Computed values

According to r2SCAN meta-GGA, SmGa2 [P6/mmm] (remark: 4f levels left out) has a theoretical band-gap energy of 0.00 eV.
At the HSE06 hybrid DFT level, NpCa2Cs3Se6 [No. 12] shows a theoretical band-gap energy of 1.49 eV.
According to r2SCAN meta-GGA, CaAuIn5 [P4/mmm] has a theoretical band-gap energy of 0.00 eV.
At the HSE06 hybrid DFT level, HfAu8Zn2 [C2/m] shows a theoretical band-gap energy of 0.00 eV.
At the HSE06 hybrid DFT level, GdY15O24 [C2] shows a theoretical band-gap energy of 5.59 eV.
At the r2SCAN meta-GGA level, Ga3Ag5La2 [No. 72] shows a theoretical band-gap energy of 0.00 eV.
According to HSE06 hybrid DFT, Mo2ScO6 [No. 4] has a theoretical band-gap energy of 0.97 eV.
According to r2SCAN meta-GGA, Hf3Rh2Si3 [Cmcm] has a theoretical band-gap energy of 0.00 eV.
At the r2SCAN meta-GGA level, InZn2Pt2RhY3 [No. 38] shows a theoretical band-gap energy of 0.00 eV.
According to HSE06 hybrid DFT, Hg2SICl [No. 12] has a theoretical band-gap energy of 2.10 eV.
At the HSE06 hybrid DFT level, CaLiP3O9 [No. 2] shows a theoretical band-gap energy of 7.74 eV.
According to HSE06 hybrid DFT, AmNaBO3 [No. 12] has a theoretical band-gap energy of 0.90 eV.